DFT results

TiCp(NMe2)3 adsorbed on hydroxylated α-Al2O3(0001), with 15.3 bridging OH per nm², coverage 0.73 per nm², intact / r2SCAN+rVV10 / net Bader charge on the adsorbate: 0.02 e / vacuum level shift on adsorption: -0.01 eV
CCHCHCCHCC adsorbed on Ru(10-15) / rev-vdW-DF2 / net Bader charge on the adsorbate: -1.58 e / work function change on adsorption (one adsorbate per 1.35 nm²): -0.33 eV / highest harmonic wavenumber of the adsorbate: 3028 cm-1
AlMe3 adsorbed on TiN(111), with a full layer of O in the places of the next N, coverage 1.08 per nm², intact / r2SCAN+rVV10 (remark: an idealized termination; at best metastable, as a reacted form is lower in r2SCAN+rVV10; a bond of the surface opens) / net Bader charge on the adsorbate: 0.34 e / work function change on adsorption: -1.15 eV
Br2 adsorption complex on Si0.5Ge0.5(100)-(2x1) at an hydrogen coverage of one atom per dimer atom, coverage 0.82 per nm², intact / r2SCAN+rVV10 (remark: one random arrangement of the alloy; at best metastable, as a reacted form is lower in r2SCAN+rVV10) / net Bader charge on the adsorbate: -0.18 e / vacuum level shift on adsorption: 0.45 eV